First-principles data

[ωB97M-V/SMD//B3LYP-D4] breaking of the Hf-O bond by HF(aq) in hafnium silicate modeled as the cluster Hf(OH)3-OSi(OH)3, 1 M etchant, 3 more waters treated explicitly, bond from the metal to the incoming group forms first (remark: this method missed its lab check; the change with temperature is unreliable; the metal has fewer neighbors than in many solids, so may react far more easily than its film; the metal may hold too few waters; ωB97M-V's barriers on metals are below measured ones; forms with a further bridge, which can be much lower, were left out): free energy of activation ΔG_act (80 °C, max. rise from reactants or any prior minimum) = 58.4 kJ/mol, log10(k_Eyring/s⁻¹) per bond at 80 °C with 1 mol/L etchant = 4.2
[ωB97M-V/SMD//B3LYP-D4] the aqueous cleavage of the Si-Si bond of SiH(SiH3)(OH)-SiH3 (a cluster model of silicon) by HF with H3O⁺, 3 further explicit waters, etchant at 1 mol/L, its parts already together, associative path (remark: this method missed its lab check; the change with temperature is unreliable): free energy of activation ΔG_act (80 °C, max. rise from reactants or any prior minimum) = 118.7 kJ/mol, log10 k (Eyring, per bond, k in s⁻¹, 80 °C, 1 M preassociated etchant) = -4.7
[ωB97M-V/SMD//B3LYP-D4] the aqueous cleavage of the Hf-O bond of Hf(OH)3-OSi(OH)3 (a cluster model of a silicate of Hf) by acid hydrolysis with H3O⁺, 3 further explicit waters, etchant at 1 mol/L, hydrolysis (remark: this method missed its lab check; the change with temperature is unreliable; the metal has fewer neighbors than in many solids, so may react far more easily than its film; the metal may hold too few waters; ωB97M-V's barriers on metals are below measured ones; forms with a further bridge, which can be much lower, were left out): free energy of activation ΔG_act (80 °C, max. rise from reactants or any prior minimum) = 55.7 kJ/mol, log10(k_Eyring/s⁻¹) per bond at 80 °C with 1 mol/L etchant = 4.6, free energy of activation ΔG_act (160 °C, max. rise from reactants or any prior minimum) = 58.6 kJ/mol, log10(k_Eyring/s⁻¹) per bond at 160 °C with 1 mol/L etchant = 5.9
[ωB97M-V/SMD//B3LYP-D4] the aqueous cleavage of the Si-N bond of Si(NH2)F2-N(SiH3)2 (a cluster model of silicon nitride) by HO2⁻ (keeping its O-O bond), 3 further explicit waters, etchant at 1 mol/L, associative path (remark: this method missed its lab check; the change with temperature is unreliable; probably overstates the barrier, as another protonated group would leave first; ωB97M-V's Si-N barriers are far below those from measured etch rates): free energy of activation ΔG_act (80 °C, max. rise from reactants or any prior minimum) = 52.0 kJ/mol, log10(k_Eyring/s⁻¹) per bond at 80 °C with 1 mol/L etchant = 5.2
[ωB97M-V/SMD//B3LYP-D4] aqueous cleavage of the Si-Si bond of SiH3-SiH3 (a cluster model of silicon) by F⁻, 1 further explicit water, etchant at 1 mol/L, associative path (remark: this method missed its lab check; the change with temperature is unreliable; rough, as its top isn't a saddle; with so few waters the barrier may be far off): free energy of activation ΔG_act (80 °C, max. rise from reactants or any prior minimum) = 51.1 kJ/mol, log10(k_Eyring/s⁻¹) per bond at 80 °C with 1 mol/L etchant = 5.3
[ωB97M-V/SMD//B3LYP-D4] aqueous cleavage of the Ga-O bond of Ga(OH)2(H2O)-OZn(OH)(H2O)2 (a cluster model of an oxide of In, Ga, Zn or Sn, such as IGZO or ITO) by OH⁻, 1 M etchant, +3 explicit H2O, hydrolytic cleavage (remark: this method missed its lab check; the change with temperature is unreliable; the metal has fewer neighbors than in many solids, so may react far more easily than its film; the metal may hold too few waters; ωB97M-V's barriers on metals are below measured ones; forms with a further bridge, which can be much lower, were left out): free energy of activation ΔG_act (80 °C, max. rise from reactants or any prior minimum) = 27.5 kJ/mol, log10(k_Eyring/s⁻¹) per bond at 80 °C with 1 mol/L etchant = 8.8
[ωB97M-V/SMD//B3LYP-D4] the aqueous cleavage of the Si-N bond of Si(NHSiH3)(NH2)2-NHSiH3 (a cluster model of silicon nitride) by OH⁻ with N(CH3)4⁺, 3 further explicit waters, etchant at 1 mol/L, its parts already together, associative path (remark: this method missed its lab check; the change with temperature is unreliable; ωB97M-V's Si-N barriers are far below those from measured etch rates): free energy of activation ΔG_act (80 °C, max. rise from reactants or any prior minimum) = 66.2 kJ/mol, log10 k (Eyring, per bond, k in s⁻¹, 80 °C, 1 M preassociated etchant) = 3.1
[ωB97M-V/SMD//B3LYP-D4] aqueous cleavage of the Si-Ge bond of SiH2-Ge on an edge of a ten-atom cage cut from silicon and capped with H, as on a (100) face, with Si elsewhere (a cluster model of SiGe) by water, direct mechanism in pure water, no adduct, 3 extra explicit H2O (remark: this method missed its lab check; the change with temperature is unreliable; ωB97M-V's barriers for Ge and SiGe are far above those from measured etch rates): free energy of activation ΔG_act (80 °C, max. rise from reactants or any prior minimum) = 106.6 kJ/mol, per-bond log10 TST rate (rate in s⁻¹) in water alone at T = 80 °C = -2.9, free energy of activation ΔG_act (160 °C, max. rise from reactants or any prior minimum) = 120.0 kJ/mol, per-bond log10 TST rate (rate in s⁻¹) in water alone at T = 160 °C = -1.5